DFT results

| formula | case | method | Q_N (Bader, single atom at r = 3.5 Å from the defect centre) [e] | mean Bader charge on 2 N atoms at 3.6 Å from the defect centre [e] | Q_N (Bader, single atom at r = 4.0 Å from the defect centre) [e] | mean Bader charge on 4 Ga atoms at 4.1 Å from the defect centre [e] | Q_Ga (Bader, single atom at r = 4.7 Å from the defect centre) [e] |
|---|---|---|---|---|---|---|---|
| wurtzite gallium mononitride | ($\mathrm{B_{Ga}}$ + $\mathrm{In_{Ga}}$) complex, charge state 0 | r²SCAN | -1.60 | -1.62 | -1.61 | 1.60 | 1.60 |